First-principles data

Calculations on TiIn2Ge (P21/c) with DFT (r2SCAN) yield a volume per atom of 21.9 Å³/atom.
With DFT (r2SCAN), we obtain for V5Mn2Zn3 (Pmma, no. 51) a volume per atom of 13.5 Å³/atom.
Calculations on InGa3S6 (Pc, no. 7) with r2SCAN+rVV10 yield a volume per atom of 22.3 Å³/atom.
With DFT (r2SCAN), we obtain for Sc2GaN3 (Cmc21, no. 36) a volume per atom of 12.7 Å³/atom.